DFT results

[HSE06 with spin-orbit coupling where it matters, averaged at 300 K, over all directions] rhombohedral Al1 Ge1 Te3 (R3̄, no. 148), carriers: holes: average hole effective mass (HSE06) = 0.31 mₑ
[HSE06 with spin-orbit coupling where it matters, averaged at 300 K, over all directions] BaAg2GeTe4 (I222): average hole effective mass (HSE06) = 0.41 mₑ
[HSE06 with spin-orbit coupling where it matters, averaged at 300 K, over all directions] tetragonal As2 Cu1 Ga3 Te2 (P4̄m2, no. 115): average hole effective mass (HSE06) = 0.35 mₑ
[HSE06 with spin-orbit coupling where it matters, averaged at 300 K, over all directions] BaGe2P2 (P42mc): average hole effective mass (HSE06) = 0.35 mₑ
[HSE06 with spin-orbit coupling where it matters, averaged at 300 K, over all directions] tetragonal silver zinc gallium selenide (AgZn₂GaSe₄) (I4̄2m, no. 121): average hole effective mass (HSE06) = 0.75 mₑ
[HSE06 with spin-orbit coupling where it matters, averaged at 300 K, over all directions] orthorhombic cadmium phosphide (Cd₇P₁₀) (Fdd2, no. 43): average hole effective mass (HSE06) = 0.73 mₑ
[HSE06 with spin-orbit coupling where it matters, averaged at 300 K, over all directions] wurtz-kesterite Cu₂ZnSiS₄: average hole effective mass (HSE06) = 1.65 mₑ
[HSE06 with spin-orbit coupling where it matters, averaged at 300 K, over all directions] tetragonal gallium tin telluride (Ga₂SnTe) (I4̄2d, no. 122): average hole effective mass (HSE06) = 0.36 mₑ
[HSE06 with spin-orbit coupling where it matters, averaged at 300 K, over all directions] monoclinic In5 Lu6 O18 Sb1 (Cm, no. 8), carriers: both: average hole effective mass (HSE06) = 6.01 mₑ
[HSE06 with spin-orbit coupling where it matters, averaged at 300 K, over all directions] tetragonal indium aluminum phosphide (In₂AlP₃) (I4̄m2, no. 119): average hole effective mass (HSE06) = 0.50 mₑ
[HSE06 with spin-orbit coupling where it matters, averaged at 300 K, over all directions] tetragonal magnesium hafnium nitride (MgHfN₂) (I4₁/amd, no. 141): average hole effective mass (HSE06) = 0.58 mₑ
[HSE06 with spin-orbit coupling where it matters, averaged at 300 K, over all directions] monoclinic Cd2 Cl1 P3 (C2/c, no. 15): average hole effective mass (HSE06) = 0.56 mₑ
[HSE06 with spin-orbit coupling where it matters, averaged at 300 K, over all directions] orthorhombic Cd2 Hg1 Se2 Te1 (Cmc2₁, no. 36): average hole effective mass (HSE06) = 0.71 mₑ
[HSE06 with spin-orbit coupling where it matters, averaged at 300 K, over all directions] tetragonal As1 O1 Y1 Zn1 (P4/nmm, no. 129): average hole effective mass (HSE06) = 0.44 mₑ
[HSE06 with spin-orbit coupling where it matters, averaged at 300 K, over all directions] tetragonal indium aluminum antimonide (InAlSb₂) (P4̄m2, no. 115): average hole effective mass (HSE06) = 0.29 mₑ
[HSE06 with spin-orbit coupling where it matters, averaged at 300 K, over all directions] GaAl2Sb3 (Cc): average hole effective mass (HSE06) = 0.35 mₑ
[HSE06 with spin-orbit coupling where it matters, averaged at 300 K, over all directions] tetragonal Cd4 Se3 Te1 (I4̄2m, no. 121), carriers: holes: average hole effective mass (HSE06) = 0.69 mₑ
[HSE06 with spin-orbit coupling where it matters, averaged at 300 K, over all directions] cubic Rh1 Sb1 Se1 (P2₁3, no. 198): average hole effective mass (HSE06) = 0.34 mₑ
[HSE06 with spin-orbit coupling where it matters, averaged at 300 K, over all directions] Ag2HgSnSeS3 (Cm): average hole effective mass (HSE06) = 0.63 mₑ
[HSE06 with spin-orbit coupling where it matters, averaged at 300 K, over all directions] tetragonal Ga2 Mg1 N4 Si1 (I4̄2m, no. 121): average hole effective mass (HSE06) = 1.16 mₑ
[HSE06 with spin-orbit coupling where it matters, averaged at 300 K, over all directions] rhombohedral Ag1 As1 O3 (R3̄, no. 148): average hole effective mass (HSE06) = 1.68 mₑ
[HSE06 with spin-orbit coupling where it matters, averaged at 300 K, over all directions] tetragonal Ag1 Ba1 F1 Te1 (P4/nmm, no. 129): average hole effective mass (HSE06) = 0.58 mₑ
[HSE06 with spin-orbit coupling where it matters, averaged at 300 K, over all directions] tetragonal Ga2 Ge1 N4 Zn1 (I4̄2m, no. 121): average hole effective mass (HSE06) = 0.91 mₑ
[HSE06 with spin-orbit coupling where it matters, averaged at 300 K, over all directions] AgZnInTe3 (C2221), carriers: holes: average hole effective mass (HSE06) = 0.46 mₑ
[HSE06 with spin-orbit coupling where it matters, averaged at 300 K, over all directions] AgCd2InS4 (Pmn21), carriers: holes: average hole effective mass (HSE06) = 1.27 mₑ
[HSE06 with spin-orbit coupling where it matters, averaged at 300 K, over all directions] triclinic B2 Cl1 O4 Pr1 (P1̄, no. 2) (remark: without spin-orbit coupling): average hole effective mass (HSE06) = 2.60 mₑ
[HSE06 with spin-orbit coupling where it matters, averaged at 300 K, over all directions] tetragonal barium copper oxide (BaCu₂O₂) (I4₁/amd, no. 141): average hole effective mass (HSE06) = 1.53 mₑ
[HSE06 with spin-orbit coupling where it matters, averaged at 300 K, over all directions] AgCu3In4Se8 (P1): average hole effective mass (HSE06) = 0.70 mₑ
[HSE06 with spin-orbit coupling where it matters, averaged at 300 K, over all directions] orthorhombic Al1 N1 O2 Zn2 (Cmc2₁, no. 36), carriers: holes: average hole effective mass (HSE06) = 1.31 mₑ
[HSE06 with spin-orbit coupling where it matters, averaged at 300 K, over all directions] Ag2HgSnSe3S (Cm): average hole effective mass (HSE06) = 0.75 mₑ
[HSE06 with spin-orbit coupling where it matters, averaged at 300 K, over all directions] HgCd4S5 (R3m): average hole effective mass (HSE06) = 1.05 mₑ
[HSE06 with spin-orbit coupling where it matters, averaged at 300 K, over all directions] defect chalcopyrite ZnAl₂Te₄: average hole effective mass (HSE06) = 0.67 mₑ